{"compound": "CoS", "space_group": "P63/mmc", "method": "PBEsol", "ΔEf [eV/atom]": -0.2, "measured": "CoS (α): formation enthalpy -19.8 kcal/mol (298 K)"}
{"compound": "Li₂AgAsSeS₃", "space_group": "Cm, #8", "method": "PBEsol", "cell volume per atom [Å³/atom]": 21}
{"compound": "anti-ThCr2Si2-type Gd₂BiO₂", "system": "-2% equibiaxial strain in (001)", "method": "HSE06", "net magnetic moment μ [μB per atom]": 2.8}
{"compound": "CrMoIr₂", "space_group": "P2/m, #10", "system": "using the CrFeIr₂ cell parameters", "method": "PBEsol+DMFT", "maximum dynamically screened moment of a d shell in the paramagnetic state [Bohr magnetons]": 0.259, "largest instantaneous d-shell moment m_inst [Bohr magnetons]": 1.971, "quasiparticle mass enhancement factor m*/mb": 1.167}
{"compound": "MnFe₃PtNi₃", "space_group": "Imm2, #44", "system": "-0.5% equibiaxial strain in (001)", "method": "PBEsol+DMFT", "maximum dynamically screened moment of a d shell in the paramagnetic state [Bohr magnetons]": 3.428, "largest instantaneous d-shell moment m_inst [Bohr magnetons]": 3.618}
{"compound": "Al₄NP₂As", "space_group": "Pmm2, #25", "method": "r2SCAN", "ΔEf [eV/atom]": -0.7}
{"compound": "WMo2CrC4", "space_group": "Cm", "method": "MACE-MPA-0 (machine-learned potential)", "isotropic shear modulus μ (Hill approximation) [GPa]": 167.7, "E_Hill [GPa]": 436.2, "ω_max(Γ) of the simulation cell [cm⁻¹]": 590.8, "energy relative to the Amm2 ordering [meV per atom]": -5.467, "polycrystalline Poisson's ratio ν (Hill average)": 0.300, "polycrystalline longitudinal sound velocity [km s⁻¹]": 7.683}
{"compound": "Mg₂CdHg₄Te₇", "space_group": "R3m, #160", "method": "PBEsol", "cell volume per atom [Å³/atom]": 34}
{"compound": "Cu3Au-type Pd₃Sn", "method": "PET-OMAD-S (machine-learned potential)", "bulk modulus [GPa]": 169}
{"compound": "Zn2CrS4", "space_group": "I-42m", "method": "PBEsol+DMFT", "maximum dynamically screened moment of a d shell in the paramagnetic state [Bohr magnetons]": 2.067, "largest instantaneous d-shell moment m_inst [Bohr magnetons]": 2.526}
{"compound": "Ba₂TlNbO₆", "space_group": "Fm-3m, #225", "method": "MACE-MPA-0 (machine-learned potential)", "Debye temperature ΘD from the average sound velocity [K]": 362.6}
{"compound": "MoTaS₂Se₂", "space_group": "P-6m2, #187", "system": "+0.8% equibiaxial strain in (0001)", "method": "r2SCAN+D3(BJ)", "density of states within about 0.2 eV of the Fermi energy [states/eV per atom]": 0.455}
{"compound": "ZrPtSi", "space_group": "Pnma, #62", "system": "-1% [001] uniaxial strain", "method": "r2SCAN+SOC", "strain-induced change in total energy [meV per atom]": 1.543, "uniaxial stress (+ tensile, − compressive) [GPa]": -3.058}
{"compound": "Cu₉InSn₂", "space_group": "P4/mmm, #123", "method": "PBEsol", "cell volume per atom [Å³/atom]": 14}
{"compound": "CdSnP2", "space_group": "Amm2", "method": "HSE06", "density of states within about 0.4 eV of the Fermi energy [states/eV per atom]": 0.065}
{"compound": "HfMo3Se2Te6", "space_group": "P3m1", "system": "+2.4% uniaxial strain along [0001]", "method": "r2SCAN+rVV10", "unit cell dimension a [angstrom]": 3.563, "cell length c [angstrom]": 28.47, "density [g/cm³]": 7.373, "average distance from each atom to its closest neighbor [angstrom]": 2.700, "minimum first-shell coordination distance d_min of Te [angstrom]": 2.728, "longest Te–neighbour distance in the first coordination sphere [angstrom]": 2.876}
{"compound": "Rb2CdGeSe4", "space_group": "I-4", "system": "I-4 order with 33% unlike pairs", "method": "vdW-DF3-opt1", "remark": "doubtful: it includes the strain energy of another functional's geometry", "energy measured from that of the I-4 ordering with an unlike-pair fraction of 100% [meV per atom]": 94.57}
{"compound": "Co₂Ni₂PtAl₅", "space_group": "P2/m, #10", "method": "SevenNet-l3i5 (machine-learned potential)", "isotropic shear modulus μ (Hill approximation) [GPa]": 39.38, "E_Hill [GPa]": 109.8, "polycrystalline Poisson's ratio ν (Hill average)": 0.394, "polycrystalline longitudinal sound velocity [km s⁻¹]": 5.473, "polycrystalline shear wave velocity [km s⁻¹]": 2.286, "Debye temperature ΘD from the average sound velocity [K]": 332.1}
{"compound": "cinnabar CdTe", "system": "strained +3.6% in shear between [11-20] and [0001]", "method": "HSE12s", "strong-absorption onset (α = 10 μm⁻¹) [eV]": 2.887, "R(589 nm) [%]": 31.72, "n at 589 nm": 3.559, "imaginary refractive index (589 nm)": 0.254, "n at 193 nm": 1.493, "imaginary refractive index (193 nm)": 2.422, "measured": "unstrained CdTe (zincblende, F-43m): refractive index 2.6 (infrared)"}
{"compound": "C₈H₄N₂", "space_group": "P2₁/c, #14", "method": "HSE06+D3", "remark": "doubtful", "mh* (harmonic average over directions) [m_e]": 2.214}
{"compound": "In₂CS", "space_group": "I-42d, #122", "method": "LDA", "electron effective mass [m_e]": 0.08}
{"compound": "CuTi₂Te₄", "space_group": "C2/m, #12", "method": "HSE06", "remark": "without LO-TO splitting", "ω_max(Γ) [cm⁻¹]": 281}
{"compound": "LaAg₅Te₄", "space_group": "C2/m, #12", "method": "PBE0-1/3", "theoretical Eg [eV]": 1.9}
{"compound": "wilkmanite (Ni3Se4)", "space_group": "C2/m", "method": "r2SCAN", "density of states within about 0.2 eV of the Fermi energy [states/eV per atom]": 0.551}
{"compound": "TiRuCoAl", "space_group": "Pmmm", "method": "HSEsol", "remark": "without LO-TO splitting", "ω_max(Γ) [cm⁻¹]": 411}
{"compound": "TaSe₅", "space_group": "Cmcm, #63", "system": "at 3 GPa", "method": "HSE06+D3(BJ)", "theoretical Eg [eV]": 0.0}
{"compound": "Fe2CoMn3", "space_group": "P2/m", "system": "-1.5% biaxial strain in the (010) plane", "method": "vdW-DF2", "net magnetic moment μ [μB per atom]": 0.0}
{"compound": "Ru2AgCu5", "space_group": "P3m1", "method": "LDA", "remark": "doubtful: the average over energy may be far from the value at the Fermi level itself, and can even change the other way", "density of states within about 0.2 eV of the Fermi energy [states/eV per atom]": 0.818}
{"compound": "Sc₂Al₃BN₆", "space_group": "R3, #146", "method": "HSE06", "theoretical minimum direct energy gap [eV]": 4.676}
{"compound": "C7H9NO2Se", "space_group": "P1", "method": "r2SCAN+D3(BJ)", "ΔEf [eV/atom]": -0.1}
{"compound": "VPO₅", "space_group": "C2/c, #15", "method": "LAK", "ΔEf [eV/atom]": -2.4, "measured": "VPO5 (phase not stated): formation enthalpy -1658.5 kJ/mol (298 K)"}
{"compound": "SbAlB₂P₄", "space_group": "P3m1, #156", "method": "r2SCAN", "density [g/cm³]": 3.531, "average distance from each atom to its closest neighbor [angstrom]": 2.145, "unit cell dimension a [angstrom]": 3.360, "cell length c [angstrom]": 14.16, "avg. NN distance at the Sb site (4 neighbors) [angstrom]": 2.753}